Relaxed structures from a DFT study of Hf(NEtMe)4 adsorbed on bare GaAs(110)

They can include metastable forms and reference structures, such as a clean host or a free molecule. Learned potentials proposed many of the starting structures, and made any amorphous part.

A slab (40 As, 12 C, 40 Ga, 32 H, 1 Hf and 4 N atoms), relaxed in r2SCAN+rVV10 with the first 32 atoms held:
129
Lattice="13.8337 0 0 -4.6112 13.0425 0 0 0 32" pbc="T T F"
As 2.446 0.716 5
As 9.363 0.716 5
As 4.752 3.977 5
As 11.668 3.977 5
As 0.14 7.237 5
As 7.057 7.237 5
As 2.446 10.498 5
As 9.363 10.498 5
Ga 2.629 3.032 5.671
Ga 9.546 3.032 5.671
Ga -1.982 6.292 5.671
Ga 4.935 6.292 5.671
Ga 0.324 9.553 5.671
Ga 7.24 9.553 5.671
Ga -4.287 12.814 5.671
Ga 2.629 12.814 5.671
Ga 3.428 0.021 7.158
Ga 10.345 0.021 7.158
As 5.744 0.83 7.238
As 12.66 0.83 7.238
Ga 5.734 3.282 7.158
Ga 12.651 3.282 7.158
As 1.132 4.09 7.238
As 8.049 4.09 7.238
Ga 1.123 6.543 7.158
Ga 8.039 6.543 7.158
As 3.438 7.351 7.238
As 10.355 7.351 7.238
Ga 3.428 9.803 7.158
Ga 10.345 9.803 7.158
As -1.173 10.612 7.238
As 5.744 10.612 7.238
Ga 6.901 0.012 9.24
As 2.319 0.805 9.219
As 9.216 0.83 9.205
Ga 2.342 3.264 9.211
As 4.665 4.061 9.245
As 11.509 4.068 9.204
Ga 4.623 6.516 9.22
Ga 11.505 6.524 9.245
As -0.004 7.329 9.223
As 6.946 7.311 9.241
Ga -0.01 9.785 9.233
Ga 6.923 9.763 9.221
As 2.31 10.596 9.226
As 9.247 10.568 9.235
Ga -4.605 13.024 9.215
Ga 9.176 3.293 9.307
Ga 10.372 0.007 11.198
As 5.711 0.85 11.229
As 12.666 0.824 11.187
Ga 12.654 3.273 11.214
As 1.119 4.094 11.152
As 3.416 7.362 11.184
As -1.179 10.613 11.233
As 5.737 10.61 11.19
Ga 3.408 0.024 11.289
Ga 5.769 3.31 11.348
Ga 1.116 6.542 11.274
Ga 8.018 6.516 11.334
As 10.348 7.327 11.269
Ga 3.425 9.807 11.281
Ga 10.346 9.78 11.314
As 8.107 4.074 11.4
Ga 2.551 3.034 12.746
Ga -1.925 6.262 12.79
Ga 4.871 6.313 12.773
Ga 0.336 9.553 12.779
Ga 7.2 9.585 12.797
Ga -4.325 12.802 12.779
Ga 2.581 12.793 12.773
As 9.325 0.715 13.258
Ga 9.535 3.159 13.254
As 2.399 0.724 13.439
As 11.849 3.936 13.386
As 4.636 4.006 13.446
As 0.176 7.243 13.452
As 6.973 7.277 13.46
As 2.458 10.488 13.452
As 9.343 10.49 13.46
H 9.657 5.904 14.54
H 5.877 1.115 14.64
H 12.085 0.458 14.823
H 6.97 2.89 14.784
H 6.245 11.475 14.848
H 7.3 4.605 14.886
N 8.992 3.333 15.222
C 7.555 3.636 15.329
H 0.753 12.603 15.281
C 5.803 0.528 15.569
C 9.594 5.765 15.623
C 11.743 0.711 15.846
H 11.577 1.801 15.844
H 10.838 4.034 15.91
H 8.625 6.156 15.935
C 5.993 11.621 15.921
H 3.855 1.319 16.048
C 9.785 4.308 16.014
H 4.998 11.185 16.05
N 7.135 0.312 16.113
Hf 8.929 1.248 16.127
H 10.368 6.377 16.092
N 5.922 13.041 16.188
H 7.225 3.648 16.377
H 12.573 0.528 16.54
C 4.843 1.254 16.506
H 6.976 9.796 16.526
H 8.019 11.21 16.601
H 2.35 11.289 16.569
H 5.191 2.268 16.71
C 7 10.86 16.775
H 9.521 4.176 17.068
C 2.569 12.247 17.06
H 4.74 0.724 17.455
H 3.567 12.165 17.513
H 6.772 10.975 17.836
H 1.867 12.382 17.892
N 8.947 1.918 18.064
H 11.034 1.723 18.231
H 6.886 1.86 18.319
H 7.54 4.28 18.575
C 10.179 2.063 18.817
C 7.772 2.14 18.895
H 10.379 3.101 19.115
C 7.604 3.571 19.403
H 10.153 1.459 19.737
H 7.809 1.464 19.766
H 6.689 3.656 19.992
H 8.435 3.874 20.041

A slab (40 As, 12 C, 40 Ga, 32 H, 1 Hf and 4 N atoms), relaxed in r2SCAN+rVV10 with the first 32 atoms held:
129
Lattice="13.8337 0 0 -4.6112 13.0425 0 0 0 32" pbc="T T F"
As 2.446 0.716 5
As 9.363 0.716 5
As 4.752 3.977 5
As 11.668 3.977 5
As 0.14 7.237 5
As 7.057 7.237 5
As 2.446 10.498 5
As 9.363 10.498 5
Ga 2.629 3.032 5.671
Ga 9.546 3.032 5.671
Ga -1.982 6.292 5.671
Ga 4.935 6.292 5.671
Ga 0.324 9.553 5.671
Ga 7.24 9.553 5.671
Ga -4.287 12.814 5.671
Ga 2.629 12.814 5.671
Ga 3.428 0.021 7.158
Ga 10.345 0.021 7.158
As 5.744 0.83 7.238
As 12.66 0.83 7.238
Ga 5.734 3.282 7.158
Ga 12.651 3.282 7.158
As 1.132 4.09 7.238
As 8.049 4.09 7.238
Ga 1.123 6.543 7.158
Ga 8.039 6.543 7.158
As 3.438 7.351 7.238
As 10.355 7.351 7.238
Ga 3.428 9.803 7.158
Ga 10.345 9.803 7.158
As -1.173 10.612 7.238
As 5.744 10.612 7.238
Ga 0.009 0.004 9.223
Ga 6.91 0.013 9.237
As 2.331 0.802 9.23
As 9.222 0.838 9.195
Ga 2.318 3.261 9.227
As 4.643 4.056 9.242
As 11.523 4.072 9.223
Ga 4.619 6.511 9.221
Ga 11.514 6.528 9.24
As 0.006 7.329 9.226
As 6.947 7.29 9.242
Ga 6.925 9.745 9.209
Ga -0.007 9.786 9.231
As 2.313 10.595 9.225
As 9.235 10.589 9.221
Ga 9.186 3.296 9.299
As 5.729 10.625 11.144
Ga 10.347 0.021 11.202
As 5.75 0.841 11.245
As 12.66 0.831 11.203
As 1.126 4.091 11.206
As 3.43 7.353 11.196
As 10.326 7.369 11.228
As -1.18 10.614 11.227
Ga 3.443 0.024 11.299
Ga 5.767 3.305 11.326
Ga 12.654 3.271 11.257
Ga 1.124 6.54 11.281
Ga 8.027 6.497 11.339
Ga 3.427 9.799 11.279
Ga 10.334 9.818 11.292
As 8.101 4.038 11.391
Ga 7.211 9.638 12.736
Ga 2.609 3.048 12.784
Ga -1.988 6.329 12.774
Ga 4.912 6.327 12.785
Ga 0.322 9.538 12.773
Ga 2.643 12.768 12.768
Ga -4.29 12.85 12.787
Ga 9.435 2.992 13.25
As 9.422 0.551 13.361
As 11.676 4.009 13.36
As 0.148 7.227 13.441
As 7.002 7.35 13.431
As 2.442 10.464 13.447
As 9.338 10.535 13.443
As 2.454 0.73 13.451
As 4.712 4.012 13.466
H 7.388 4.611 14.348
H 8.821 5.48 14.831
H 10.419 6.784 14.801
H 0.057 2.283 14.866
H 12.107 0.782 15.016
C 8.134 4.688 15.149
N 8.9 3.412 15.208
H 7.105 2.267 15.268
H -2.065 7.652 15.533
H 0.073 4.688 15.637
H 8.564 1.395 15.755
C 8.057 2.358 15.805
C 10.878 7.049 15.769
C -0.086 2.549 15.932
H 1.617 3.861 15.877
H 10.73 1.131 16.039
C 11.827 1.17 16.011
H 9.633 8.801 15.963
N 12.33 2.51 16.218
C 0.57 3.888 16.193
Hf 10.812 3.869 16.299
H 6.996 6.097 16.273
C 7.411 5.099 16.422
H 0.432 1.762 16.504
N 11.286 5.833 16.451
C 9.879 7.907 16.539
H 6.58 4.428 16.641
H 8.958 7.355 16.727
H 12.197 0.461 16.766
H 7.849 2.581 16.854
H -0.681 6.547 17.159
H 0.555 4.139 17.256
H 8.074 5.123 17.287
C -1.612 6.103 17.535
H 10.292 8.228 17.497
H 10.088 1.459 18.046
H -1.349 5.175 18.056
N 10.135 3.551 18.199
H -2.035 6.777 18.29
H 9.758 5.559 18.694
C 10.174 2.229 18.819
H 12.314 2.043 18.983
C 9.739 4.57 19.154
H 9.287 2.105 19.458
H 8.72 4.391 19.527
C 11.438 1.965 19.631
H 10.402 4.602 20.029
H 11.415 0.964 20.069
H 11.549 2.682 20.446

A slab (40 As, 12 C, 40 Ga, 32 H, 1 Hf and 4 N atoms), relaxed in r2SCAN+rVV10 with the first 32 atoms held:
129
Lattice="13.8337 0 0 -4.6112 13.0425 0 0 0 32" pbc="T T F"
As 2.446 0.716 5
As 9.363 0.716 5
As 4.752 3.977 5
As 11.668 3.977 5
As 0.14 7.237 5
As 7.057 7.237 5
As 2.446 10.498 5
As 9.363 10.498 5
Ga 2.629 3.032 5.671
Ga 9.546 3.032 5.671
Ga -1.982 6.292 5.671
Ga 4.935 6.292 5.671
Ga 0.324 9.553 5.671
Ga 7.24 9.553 5.671
Ga -4.287 12.814 5.671
Ga 2.629 12.814 5.671
Ga 3.428 0.021 7.158
Ga 10.345 0.021 7.158
As 5.744 0.83 7.238
As 12.66 0.83 7.238
Ga 5.734 3.282 7.158
Ga 12.651 3.282 7.158
As 1.132 4.09 7.238
As 8.049 4.09 7.238
Ga 1.123 6.543 7.158
Ga 8.039 6.543 7.158
As 3.438 7.351 7.238
As 10.355 7.351 7.238
Ga 3.428 9.803 7.158
Ga 10.345 9.803 7.158
As -1.173 10.612 7.238
As 5.744 10.612 7.238
Ga 6.91 0.017 9.239
As 2.335 0.8 9.232
As 9.224 0.836 9.2
Ga 2.313 3.258 9.227
As 4.638 4.055 9.239
As 11.525 4.069 9.23
Ga 4.619 6.51 9.219
Ga 11.511 6.524 9.242
As -0.001 7.333 9.221
As 6.947 7.292 9.241
Ga 6.928 9.746 9.208
Ga -0.01 9.791 9.234
As 2.31 10.599 9.223
As 9.241 10.58 9.229
Ga -4.597 13.039 9.217
Ga 9.188 3.293 9.29
As 5.73 10.627 11.141
Ga 10.356 0.021 11.209
As 12.669 0.82 11.187
As 1.115 4.09 11.201
As 3.416 7.361 11.183
As 10.336 7.352 11.247
As -1.184 10.616 11.233
Ga 3.444 0.029 11.309
As 5.758 0.838 11.254
Ga 5.761 3.301 11.32
Ga 12.643 3.259 11.271
Ga 1.114 6.538 11.269
Ga 8.026 6.507 11.34
Ga 3.426 9.804 11.274
Ga 10.333 9.806 11.311
As 8.089 4.047 11.367
Ga 7.212 9.647 12.737
Ga 2.608 3.052 12.773
Ga -1.984 6.304 12.805
Ga 4.901 6.343 12.766
Ga 0.326 9.542 12.772
Ga 2.671 12.768 12.769
Ga -4.312 12.857 12.82
Ga 9.42 2.992 13.193
As 9.449 0.56 13.378
As 4.703 4.033 13.448
As 11.67 3.979 13.396
As 0.154 7.228 13.438
As 6.986 7.359 13.425
As 2.449 10.464 13.447
As 2.449 0.74 13.453
As 9.339 10.525 13.458
H 12.973 0.764 14.439
H 7.484 4.905 14.526
H 9.147 5.424 14.646
H 6.863 2.65 14.833
H -0.395 2.355 15.052
N 8.83 3.405 15.12
C 8.383 4.819 15.147
C 13.066 1.381 15.373
H 8.02 1.491 15.512
C 7.708 2.535 15.522
H -1.45 6.623 15.834
H 6.925 12.451 15.783
H 10.658 6.302 15.893
H 0 0.894 15.987
N 11.788 1.472 16.017
Hf 10.72 3.192 16.315
H 0.101 4.882 16.325
H 7.865 6.458 16.419
C 11.36 0.18 16.547
H 7.358 2.782 16.526
C 8.085 5.394 16.525
C 11.586 6.209 16.47
H 10.277 0.192 16.696
N 11.855 4.803 16.718
H 7.218 4.918 16.983
C -0.6 4.548 17.104
H 8.924 5.287 17.218
H -0.439 3.477 17.268
H -2.567 8.096 17.473
H 8.751 1.245 17.6
C -2.375 7.054 17.734
H 8.515 12.741 17.727
C 7.436 12.843 17.853
H -0.333 5.054 18.041
N 9.957 2.851 18.175
H 7.055 11.888 18.224
H -1.461 7.023 18.328
H 10.636 6.698 18.357
C 9.038 1.77 18.514
H 11.863 0.567 18.609
H 7.273 3.026 18.695
H 9.555 1.027 19.143
H 11.209 4.232 19.142
C 7.768 2.216 19.235
H 7.071 1.381 19.316
C 10.378 3.568 19.371
H 9.571 4.18 19.795
H 7.98 2.569 20.245
H 10.7 2.865 20.154

A slab (40 As, 12 C, 40 Ga, 32 H, 1 Hf and 4 N atoms), relaxed in r2SCAN+rVV10 with the first 32 atoms held:
129
Lattice="13.8337 0 0 -4.6112 13.0425 0 0 0 32" pbc="T T F"
As 2.446 0.716 5
As 9.363 0.716 5
As 4.752 3.977 5
As 11.668 3.977 5
As 0.14 7.237 5
As 7.057 7.237 5
As 2.446 10.498 5
As 9.363 10.498 5
Ga 2.629 3.032 5.671
Ga 9.546 3.032 5.671
Ga -1.982 6.292 5.671
Ga 4.935 6.292 5.671
Ga 0.324 9.553 5.671
Ga 7.24 9.553 5.671
Ga -4.287 12.814 5.671
Ga 2.629 12.814 5.671
Ga 3.428 0.021 7.158
Ga 10.345 0.021 7.158
As 5.744 0.83 7.238
As 12.66 0.83 7.238
Ga 5.734 3.282 7.158
Ga 12.651 3.282 7.158
As 1.132 4.09 7.238
As 8.049 4.09 7.238
Ga 1.123 6.543 7.158
Ga 8.039 6.543 7.158
As 3.438 7.351 7.238
As 10.355 7.351 7.238
Ga 3.428 9.803 7.158
Ga 10.345 9.803 7.158
As -1.173 10.612 7.238
As 5.744 10.612 7.238
Ga 6.914 0.001 9.232
Ga 13.828 0 9.233
As 2.318 0.804 9.23
As 9.239 0.799 9.232
Ga 2.301 3.263 9.234
Ga 9.221 3.256 9.228
As 4.625 4.065 9.23
As 11.542 4.066 9.228
Ga -2.299 6.524 9.229
Ga 4.609 6.522 9.233
As 0.024 7.325 9.232
As 6.934 7.322 9.227
Ga -0.004 9.783 9.232
Ga 6.912 9.779 9.231
As 2.32 10.586 9.231
As 9.233 10.584 9.23
As 5.739 0.835 11.223
As 12.654 0.832 11.226
As 1.125 4.093 11.227
As 8.047 4.078 11.215
As 3.448 7.349 11.228
As 10.366 7.352 11.219
As -1.188 10.612 11.22
As 5.735 10.607 11.22
Ga 3.427 0.021 11.299
Ga 10.341 0.014 11.306
Ga 5.725 3.289 11.305
Ga 12.643 3.284 11.3
Ga 1.132 6.545 11.305
Ga 8.065 6.525 11.274
Ga 3.42 9.798 11.303
Ga 10.331 9.805 11.306
Ga 2.626 3.034 12.788
Ga 9.524 3.026 12.803
Ga -1.992 6.29 12.804
Ga 0.302 9.549 12.783
Ga 7.217 9.582 12.82
Ga -4.288 12.821 12.787
Ga 2.617 12.811 12.789
Ga 4.903 6.321 12.864
As 7.082 7.243 13.402
As 2.446 0.718 13.458
As 9.352 0.703 13.466
As 4.744 3.977 13.461
As 11.659 3.966 13.456
As 0.138 7.236 13.463
As 2.417 10.497 13.454
As 9.357 10.51 13.466
H 5.444 9.723 14.504
H 4.144 7.395 14.555
H 7.632 3.723 14.704
H 9.886 6.928 14.746
H 8.729 5.116 14.772
H 10.879 8.278 15.273
C 8.186 4.396 15.391
C 10.267 7.44 15.645
C 5.435 9.581 15.618
C 4.379 7.441 15.666
H 8.935 3.786 15.913
H -1.819 6.157 15.874
N 5.561 8.185 15.946
H 4.442 9.955 15.909
H 7.515 10.108 15.926
H 6.402 11.48 15.935
H 4.455 6.403 16.007
H 3.47 7.891 16.09
C 6.52 10.438 16.239
H 5.771 3.621 16.347
N 7.282 5.08 16.291
C 11.139 6.476 16.446
N 9.139 7.963 16.401
Hf 7.271 7.121 16.54
H 10.569 5.585 16.721
H 9.901 9.91 16.728
C 6.438 4.158 17.041
H 7.721 2.406 17.249
C 9.556 9.033 17.296
H 6.473 10.388 17.329
H -2.334 6.944 17.363
H 5.797 4.752 17.701
C 7.205 3.135 17.876
H 8.726 9.347 17.932
H 10.375 8.726 17.959
H 6.516 2.583 18.519
H 7.947 3.627 18.509
N 6.884 7.318 18.529
H 5.203 8.553 18.507
H 8.646 6.244 18.817
C 5.87 8.079 19.227
C 7.896 6.769 19.424
H 5.255 7.457 19.89
H 8.434 7.588 19.931
H 6.319 8.868 19.852
H 6.752 5.025 20.02
C 7.356 5.809 20.481
H 8.178 5.336 21.021
H 6.736 6.328 21.213

A slab (40 As and 40 Ga atoms), relaxed in r2SCAN+rVV10 with the first 32 atoms held:
80
Lattice="13.8337 0 0 -4.6112 13.0425 0 0 0 25" pbc="T T F"
As 2.446 0.716 5
As 9.363 0.716 5
As 4.752 3.977 5
As 11.668 3.977 5
As 0.14 7.237 5
As 7.057 7.237 5
As 2.446 10.498 5
As 9.363 10.498 5
Ga 2.629 3.032 5.671
Ga 9.546 3.032 5.671
Ga -1.982 6.292 5.671
Ga 4.935 6.292 5.671
Ga 0.324 9.553 5.671
Ga 7.24 9.553 5.671
Ga -4.287 12.814 5.671
Ga 2.629 12.814 5.671
Ga 3.428 0.021 7.158
Ga 10.345 0.021 7.158
As 5.744 0.83 7.238
As 12.66 0.83 7.238
Ga 5.734 3.282 7.158
Ga 12.651 3.282 7.158
As 1.132 4.09 7.238
As 8.049 4.09 7.238
Ga 1.123 6.543 7.158
Ga 8.039 6.543 7.158
As 3.438 7.351 7.238
As 10.355 7.351 7.238
Ga 3.428 9.803 7.158
Ga 10.345 9.803 7.158
As -1.173 10.612 7.238
As 5.744 10.612 7.238
Ga 6.914 0 9.232
Ga 13.831 0 9.232
As 2.321 0.802 9.23
As 9.238 0.802 9.23
Ga 2.303 3.26 9.232
Ga 9.22 3.26 9.23
As 4.627 4.063 9.229
As 11.543 4.063 9.229
Ga 4.609 6.521 9.232
Ga 11.526 6.521 9.232
As 0.016 7.323 9.23
As 6.932 7.324 9.23
Ga -0.003 9.782 9.232
Ga 6.914 9.782 9.232
As 2.321 10.584 9.23
As 9.238 10.584 9.229
As 5.742 0.827 11.226
As 12.658 0.827 11.225
As 1.129 4.087 11.225
As 8.048 4.087 11.224
As 3.436 7.348 11.226
As 10.353 7.348 11.226
As -1.175 10.609 11.226
As 5.741 10.608 11.226
Ga 3.428 0.018 11.3
Ga 10.344 0.017 11.299
Ga 5.734 3.278 11.299
Ga 12.649 3.278 11.299
Ga 1.121 6.538 11.3
Ga 8.039 6.538 11.299
Ga 3.427 9.799 11.3
Ga 10.345 9.8 11.3
Ga 2.63 3.027 12.789
Ga 9.548 3.027 12.787
Ga -1.981 6.289 12.79
Ga 4.936 6.287 12.789
Ga 0.325 9.55 12.79
Ga 7.241 9.548 12.789
Ga -4.287 12.809 12.789
Ga 2.632 12.811 12.79
As 2.446 0.711 13.459
As 9.365 0.712 13.459
As 4.752 3.972 13.458
As 11.669 3.973 13.459
As 0.141 7.233 13.459
As 7.058 7.232 13.458
As 2.447 10.494 13.459
As 9.363 10.493 13.458

The free adsorbate (12 C, 32 H, 1 Hf and 4 N atoms), relaxed in r2SCAN+rVV10:
49
pbc="F F F"
Hf -0.057 -0.112 0.047
C 1.12 3.33 -1.804
C 0.534 2.817 -0.49
N -0.471 1.779 -0.64
C -1.694 2.261 -1.243
H 1.91 4.06 -1.616
H 1.539 2.504 -2.383
H 0.36 3.817 -2.415
H 0.112 3.67 0.07
H 1.348 2.427 0.137
H -2.456 1.48 -1.227
H -2.099 3.126 -0.693
H -1.568 2.572 -2.289
C -0.051 2.069 3.35
C -0.459 0.689 2.841
N 0.523 0.038 1.986
C 1.736 -0.349 2.67
H 0.152 2.736 2.511
H 0.844 2.016 3.971
H -0.847 2.508 3.955
H -0.697 0.037 3.697
H -1.399 0.792 2.276
H 2.314 0.508 3.039
H 2.378 -0.911 1.99
H 1.518 -0.991 3.537
C -3.593 -1.274 -1.671
C -2.119 -1.579 -1.415
N -1.671 -1.338 -0.053
C -2.334 -2.148 0.944
H -3.84 -0.256 -1.365
H -4.237 -1.958 -1.117
H -3.828 -1.384 -2.731
H -1.921 -2.626 -1.704
H -1.507 -0.963 -2.096
H -1.855 -2.005 1.914
H -2.276 -3.218 0.695
H -3.396 -1.897 1.058
C 2.522 -3.233 -0.678
C 1.539 -2.333 -1.421
N 1.509 -0.961 -0.94
C 2.702 -0.213 -1.282
H 2.481 -4.253 -1.068
H 2.279 -3.262 0.387
H 3.55 -2.883 -0.782
H 0.534 -2.757 -1.322
H 1.779 -2.346 -2.497
H 2.876 -0.198 -2.369
H 3.607 -0.617 -0.809
H 2.612 0.826 -0.953
